DFT results

- reaction Pt(cod)* → Pt(cyclo[CH2CH2CHCHCH2CHCHCH])* + H* on Si-terminated PtSi(011) (axes b < a < c), cod: 1,5-cyclooctadiene: rev-vdW-DF2 (remark: this method missed its lab check) energy barrier for the surface reaction from the adsorbed initial state 1.13 eV
- decomposition of adsorbed CH2OH to adsorbed CH2 and adsorbed OH on Al/Co-terminated CoAl(110): RPBE//rev-vdW-DF2 energy barrier for the surface reaction from the adsorbed initial state 0.12 eV
- the reaction BH2OCH(CH2N(CH3)2)(CH3)* → BHOCH(CH2N(CH3)2)(CH3)* + H* on Ni(111): RPBE//rev-vdW-DF2 energy barrier for the surface reaction from the adsorbed initial state 0.02 eV, TS energy vs. gas-phase reactant 0.02 eV
- H atom transfer from adsorbed AlH3Cl to the Al-terminated Al3Ta(110) surface, leaving AlH2Cl*: RPBE//rev-vdW-DF2 energy barrier for the surface reaction from the adsorbed initial state 0.14 eV
- dissociation of adsorbed CNH2 into CNH* and H* on Si-terminated t-MoSi2(112) (tetragonal): r2SCAN+rVV10//rev-vdW-DF2 (remark: the same calculation in rev-vdW-DF2 missed its lab check) energy barrier for the surface reaction from the adsorbed initial state 1.33 eV
- dissociation of adsorbed TiI4 into adsorbed TiI3 and adsorbed I on the Si-terminated (021) surface of C49-TiSi2 (indexed with a < c < b): rev-vdW-DF2 (remark: this method missed its lab check; the surface itself rearranges; the saddle has no imaginary mode on a rigid slab; it probably has a faster way to split) energy barrier for the surface reaction from the adsorbed initial state 0.03 eV
- the reaction Mo(N(CH3)2)(NH2)* → Mo(N(CH3)2)* + NH2* on Mo/N-terminated β-Mo2N(001): RPBE//rev-vdW-DF2 energy barrier for the surface reaction from the adsorbed initial state 1.12 eV
- elementary step SiClI* → SiI* + Cl* on the Si-terminated (011) surface of MnP-type RhSi (axes b < a < c): RPBE//rev-vdW-DF2 energy barrier for the surface reaction from the adsorbed initial state 0.28 eV
- fragmentation of adsorbed SiCl2SiCl3 into SiCl3 and SiCl2 adspecies on Si-terminated Mo3Si(110): r2SCAN+rVV10//rev-vdW-DF2 (remark: the same calculation in rev-vdW-DF2 missed its lab check) energy barrier for the surface reaction from the adsorbed initial state 0.45 eV
- cyclo[CH(SiI)CHCHCHCH]* → cyclo[CH(Si)CHCHCHCH]* + I* on Ni-terminated δ-Ni2Si(100) (axes b < a < c): RPBE//rev-vdW-DF2 energy barrier for the surface reaction from the adsorbed initial state 0.13 eV
- reaction HBr* → Br* + H* on N-terminated ε-TaN(10-11): optB88-vdW//rev-vdW-DF2 (remark: the same calculation in rev-vdW-DF2 missed its lab check; the saddle is mainly another motion than the bond's breaking) energy barrier for the surface reaction from the adsorbed initial state 0.12 eV, TS energy vs. gas-phase reactant -0.76 eV
- the reaction Si(CH3)(OC(CH3)(CHC(CH3)(O)))* → SiOC(CH3)(CHC(CH3)(O))* + CH3* on Cu(111): optB88-vdW//rev-vdW-DF2 (remark: the same calculation in rev-vdW-DF2 missed its lab check) energy barrier for the surface reaction from the adsorbed initial state 1.48 eV
- decomposition of adsorbed CF2C(O)CC(CF3)O to adsorbed CC(CF3)O and adsorbed CF2CO on the Rh(211) surface: r2SCAN+rVV10//rev-vdW-DF2 (remark: the same calculation in rev-vdW-DF2 missed its lab check; the slab's lower magnetic state isn't used) energy barrier for the surface reaction from the adsorbed initial state 0.96 eV
- the reaction SiF2CH3* → SiFCH3* + F* on Ni/Si-terminated NiSi(111): optB88-vdW//rev-vdW-DF2 (remark: the same calculation in rev-vdW-DF2 missed its lab check) energy barrier for the surface reaction from the adsorbed initial state 0.69 eV
- CH3CH2CHC(ads) → CH3CHCHC(ads) + H(ads) on RhAl(110) with mixed Al/Rh termination: RPBE//rev-vdW-DF2 energy barrier for the surface reaction from the adsorbed initial state 1.01 eV
- bond scission of adsorbed SiH2 that gives SiH* and H* on molybdenum (321): r2SCAN+rVV10//rev-vdW-DF2 (remark: the same calculation in rev-vdW-DF2 missed its lab check; the saddle is mainly another motion than the bond's breaking) energy barrier for the surface reaction from the adsorbed initial state 0.17 eV
- reaction TiCp2* → Ti(cyclo[CCHCHCHCH])(Cp)* + H* on N/Ti-terminated TiN(100): rev-vdW-DF2 (remark: this method missed its lab check) energy barrier for the surface reaction from the adsorbed initial state 0.71 eV
- dissociation of SiI2N(C(CH3)(NCH3))(CH3)* into SiIN(C(CH3)(NCH3))(CH3)* and I* on Si-terminated CoSi2(111): optB88-vdW//rev-vdW-DF2 (remark: the same calculation in rev-vdW-DF2 missed its lab check) energy barrier for the surface reaction from the adsorbed initial state 0.27 eV
- reaction (Cp)* → CHCHCHCHCH* on Al-terminated θ-CuAl2(001): rev-vdW-DF2 (remark: this method missed its lab check) energy barrier for the surface reaction from the adsorbed initial state 1.49 eV
- CCCCC* → CCCC* + C* on Al/Ir-terminated IrAl(110): rev-vdW-DF2 (remark: this method missed its lab check) energy barrier for the surface reaction from the adsorbed initial state 2.03 eV
- reaction Ru(C2H5)Cp(CO)* → RuCp(CO)* + C2H5* on Ru(10-15): RPBE//rev-vdW-DF2 (remark: the barrier may be far too high, as the path may not begin at the reactant's lowest pose) energy barrier for the surface reaction from the adsorbed initial state 0.57 eV
- the reaction CH3C* → CH2C* + H* on Si/Ti-terminated Ti5Si3(0001): optB88-vdW//rev-vdW-DF2 (remark: the same calculation in rev-vdW-DF2 missed its lab check; the program warned about an electronic state; the barrier may be too low, as DFT didn't follow the whole path) energy barrier for the surface reaction from the adsorbed initial state 0.83 eV
- the reaction NHNH* → NHN* + H* on Ir(211): rev-vdW-DF2 (remark: this method missed its lab check) energy barrier for the surface reaction from the adsorbed initial state 1.18 eV, TS energy vs. gas-phase reactant -1.86 eV
- the reaction SiN(CH3)2* → N(CH3)2* + Si* on Si-terminated IrSi(011) (axes b < a < c): RPBE//rev-vdW-DF2 energy barrier for the surface reaction from the adsorbed initial state 0.11 eV